Calculated properties

AlCo2Si2 in P-3m1, trigonal, Sb_Al, 1 out of 6
functional: DFT-PBEsol
substitution energy: 2.30 eV

C2MoV in P-3m1, trigonal, (10-10) surface plane, thickness t = 9.9 Å
functional: DFT-r2SCAN
electronic density of states near the Fermi level (within about 0.2 eV): 0.611 states/eV per atom

C2UV in Pnma, orthorhombic, (100) surface plane, thickness t = 13.8 Å
functional: DFT-PBEsol
total magnetic moment per atom: 0.14 μB/atom

Ir5GaAl4 in P4/mmm
functional: EV93
electronic density of states near the Fermi level (within about 0.4 eV): 0.372 states/eV per atom

Hf3SnTe4 in I4mm, tetragonal
functional: DFT-r2SCAN
remark: doubtful: it includes the strain energy of another functional's geometry
E_form: -0.52 eV atom⁻¹

TaNb6C2N5 in P-6m2
functional: r2SCAN+D3(BJ)-ATM+SOC
electronic density of states near the Fermi level (within about 0.4 eV): 0.363 states/eV per atom

Ca3InNSb2 in Immm, orthorhombic, Te_Sb, 1 out of 10
functional: DFT (LDA)
electronic density of states near the Fermi level (within about 0.4 eV): 0.144 states/eV per atom

YNiIn in P-62m, (10-10) surface, 12.7 Å film
functional: DFT-r2SCAN
surface energy σ: 1.50 J/m2